Calculations on PFO(ads) → PO(ads) + F(ads) on the Rh(211) surface with rev-vdW-DF2 (remark: this method missed its lab check) yield an E_a from the adsorbed reactant of 0.69 eV. With r2SCAN+rVV10//rev-vdW-DF2, we obtain for the reaction MoO2Cl* → MoO2* + Cl* on Mo(321) (remark: the same calculation in rev-vdW-DF2 missed its lab check) an E_a from the adsorbed reactant of 0.10 eV. Calculations on the reaction RuCp2* → Ru(Cp)* + (Cp)* on Ru(0001) precovered with 1.3 (Cp) per nm² (surface cell area 1.59 nm²) with r2SCAN+rVV10//rev-vdW-DF2 (remark: the same calculation in rev-vdW-DF2 missed its lab check on clean surfaces' barriers; DFT didn't follow the whole path) yield an E_a from the adsorbed reactant of 1.27 eV and a transition-state energy relative to the gas-phase reactant of 0.40 eV. With RPBE//rev-vdW-DF2, we obtain for scission of surface-bound SiCl₂CH₃ into surface-bound CH₃ and SiCl₂ on Ir(111) an E_a from the adsorbed reactant of 0.78 eV. With optB88-vdW//rev-vdW-DF2, we obtain for the reaction Co(Me-amd)2* → Co(CH3NC(CH3)NCH2)(Me-amd)* + H* on Co(0001) (Me-amd: N,N'-dimethylacetamidinate) (remark: the same calculation in rev-vdW-DF2 missed its lab check) an E_a from the adsorbed reactant of 0.78 eV and a transition-state energy relative to the gas-phase reactant of -2.63 eV. Calculations on the decomposition of surface-bound CH₃OH to surface-bound CH₃ and OH on silicon-terminated NbSi₂(10-12) with rev-vdW-DF2 (remark: this method missed its lab check; a structure isn't fully relaxed; a lower path, on which other bonds change too, may exist) yield an E_a from the adsorbed reactant of 0.91 eV and a transition-state energy relative to the gas-phase reactant of 0.30 eV. Calculations on the reaction CH3CH* → CH2CH* + H* on Si-terminated C49-TiSi2(021) (axes a < c < b) with r2SCAN+rVV10//rev-vdW-DF2 (remark: the same calculation in rev-vdW-DF2 missed its lab check) yield an E_a from the adsorbed reactant of 0.60 eV. Calculations on the reaction N2O* → NO* + N* on Ni(111) with RPBE//rev-vdW-DF2 (remark: the reactant is unbound in this method, so this means little) yield an E_a from the adsorbed reactant of 0.28 eV. With RPBE//rev-vdW-DF2, we obtain for the reaction SiF3N(CH3)2* → SiF2N(CH3)2* + F* on Ni/Si-terminated NiSi(111) (remark: the saddle is mainly another motion than the bond's breaking; the reactant is unbound in this method, so this means little) an E_a from the adsorbed reactant of 0.69 eV. Calculations on the surface reaction SiHF₃_ads → SiF₃_ads + H_ads on tetragonal MoSi₂(110) terminated by both Mo and Si atoms with r2SCAN+rVV10//rev-vdW-DF2 (remark: the same calculation in rev-vdW-DF2 missed its lab check; it probably has a faster way to split; DFT didn't follow the whole path; an earlier saddle may be higher) yield an E_a from the adsorbed reactant of 1.04 eV and a transition-state energy relative to the gas-phase reactant of -0.16 eV. With RPBE//rev-vdW-DF2, we obtain for MoO₂(NH₃)Cl₂* decomposition to MoO₂(NH₃)Cl* + Cl* over Mo/N-terminated β-Mo₂N(001) an E_a from the adsorbed reactant of 0.36 eV. With r2SCAN+rVV10//rev-vdW-DF2, we obtain for CH₂NH(ads) → CH₂N(ads) + H(ads) on NiAl(110) with mixed Al/Ni termination (remark: the same calculation in rev-vdW-DF2 missed its lab check) an E_a from the adsorbed reactant of 0.96 eV and a transition-state energy relative to the gas-phase reactant of -0.43 eV.